Computed values

orthorhombic VNbO5 [Ama2], (001) plane strained biaxially by +3.6%; HSE06 hybrid DFT; theoretical VBM–CBM gap: 3.38 eV
monoclinic ordered In0.5Al0.25Ga0.25S0.5Te0.25Se0.25 [Pm]; TASK; effective mass of electrons: 0.39 m_0
tetragonal ordered Zn0.5Cd0.5O [P4/mmm], +3.6% uniaxial strain parallel to [001]; DFT-LDA; density of electronic states g(E) within roughly 0.2 eV on either side of the Fermi level: 0.072 states/eV per atom
tetragonal Al3ZnBa [I4mm]; r2SCAN meta-GGA; density of electronic states g(E) within roughly 0.2 eV on either side of the Fermi level: 0.329 states/eV per atom; intraband plasma frequency ωp (isotropic average): 4.509 eV; bare in-plane plasma frequency ωp,ab: 4.962 eV; c-axis Drude plasma frequency: 3.429 eV; orientationally averaged ρλ figure of merit: 18.60 10⁻¹⁶ Ω m²; basal-plane resistivity scaling figure of merit (ρ0λ): 16.29 10⁻¹⁶ Ω m²